Ti3CuRh2 [P4/mmm] by DFT (LDA) => DOS near E_F (about ±0.4 eV) 1.185 states/eV per atom
trigonal Fe2Zn3 [P-3m1, No. 164] by DFT-r2SCAN => volume 15 Å3/atom
Ag3AuSe2 [R32], +2% uniaxial strain along [11-20], other dimensions held by PET-MAD-S 1.6 (machine-learned potential) => total energy per atom referenced to zero strain 1.491 meV/atom, σ_uniaxial (tensile > 0) 1.102 GPa
cubic NiSnP [F-43m, No. 216] by DFT-HSE06 => theoretical bandgap energy 0.0 eV
Zn2Hg2SeS2Te [Pm] by DFT-HSE06 => theoretical bandgap energy 0.5 eV
Pb3STe2 [C2/m] by PET-OMat-S (machine-learned potential) => volume 32 Å3/atom
triclinic Ta4Co7Rh [P-1, No. 2] by DFT-PBEsol => longitudinal wave speed c_L in a polycrystal 5.418 km s⁻¹, shear sound speed (polycrystalline) 2.757 km s⁻¹, elastic Debye temperature θ_D 394.6 K
orthorhombic Ti4NiAg [Cmmm, No. 65] by r2SCAN+rVV10 => ΔE_f -0.1 eV/atom
monoclinic Ta10PdPt [C2/m, No. 12] by PET-OMAD-S (machine-learned potential) => elastic Debye temperature θ_D 245.4 K
monoclinic Rb2In2As2O [C2/m, No. 12] by TASK => electron band mass 0.36 mₑ
orthorhombic Al2BAs3 [Imm2, No. 44], -0.5% biaxial strain in the (100) plane by HSE03 => volume 19 Å3/atom
hexagonal HfAuAl [P6_3/mmc, No. 194] by r2SCAN-L => volume 18 Å3/atom
Al2Te5 [I4/m] by PBEsol+D3(BJ)-ATM => volume 28 Å3/atom
Zn3SSe2 [I-4m2], +0.8% biaxial strain in the (001) plane by DFT-PBEsol => volume 21 Å3/atom
trigonal NiAuPb2 [P-3m1, No. 164] by SCAN => DOS near E_F (about ±0.2 eV) 0.518 states/eV per atom, average Fermi velocity 7.358 10⁵ m/s
tetragonal MgPbHg2S4 [I-42m, No. 121] by DFT-PBEsol => lowest q = 0 optical phonon frequency ν_opt (minus sign if imaginary) 19.31 1/cm, mean high-frequency relative permittivity 7.215, orientationally averaged refractive index in the long-wavelength limit 2.686
tetragonal Ba2ScLiO4 [P4/mmm, No. 123] by DFT (LDA) (remark: without LO-TO splitting) => highest Γ-point phonon frequency 838 1/cm
Sr3Ti2ZrO9 [P-3m1] by r2SCAN+rVV10 => ΔE_f -3.6 eV/atom
tetragonal SrLiSF [P4/nmm, No. 129] by DFT-PBEsol => B_0 54 GPa
orthorhombic MgHf2O5 [Cmcm, No. 63] by DFT-PBEsol => mean high-frequency relative permittivity 3.832, orientationally averaged refractive index in the long-wavelength limit 1.958
monoclinic Cs2Ag2ThS4 [C2/m, No. 12] by DFT-PBEsol => elastic Debye temperature θ_D 200.4 K
monoclinic Na2MoO2Se2 [C2/c, No. 15] by DFT-r2SCAN (remark: doubtful) => electron band mass 1.50 mₑ
monoclinic HfSnSe2Te2 [C2/m, No. 12] by r2SCAN+D3(BJ) (remark: doubtful: it relaxed to a cell whose proportions differ from the given one's by over 8%) => ΔE_f -0.7 eV/atom
monoclinic In2C3N6 [C2/m, No. 12], -3% uniaxial strain along [100] by DFT-r2SCAN => lowest q = 0 optical phonon frequency ν_opt (minus sign if imaginary) 90.45 1/cm